DFT results

Al₆Th₂Tb [#191], compare: mixture
functional: BEEF-vdW against the same mixture
energy in BEEF-vdW above the mixture of its competing phases: 16 meV per atom

CaNiN [P42/mmc]
functional: r2SCAN+rVV10
density: 4.32 g/cm³
cohesive energy: 4.76 eV/atom

BaY2BeO5 [I4/mcm], (213) surface
functional: DFT (r2SCAN)
surface energy: 1.1 J/m²

strontium in Ga₁₈In₁₈N₃₆ of thickness 5 nm
functional: HSE06 with charge correction
level above the valence edge: 0.8215 eV

H₃C–Si–O–Si–OCH₃ surface dimer
functional: DFT (PBE)
strain and crowding energy: 0.18 eV per dimer
ionisation energy: 3.83 eV

scandium in copper at −0.3 GPa and 390 °C
functional: VASP (PBE)
remark: positive pressure is hydrostatic tension
solute-vacancy binding energy: 0.230 eV
solute's relaxation volume: 10.2 Å³
attempt frequency: 5.61 THz
log10 of the solute's D in cm²/s: -14.24

HCC–Si(NH)–S–Si–Cl dimers at −1% strain
functional: VASP (PBE, half hole)
Si 2p shift of the right atom: 1.22 eV

sodium hexafluoroscandate (Na₃ScF₆) [#225]
functional: TASK
calculated excess of the least direct gap over the band gap in TASK: 0.00 eV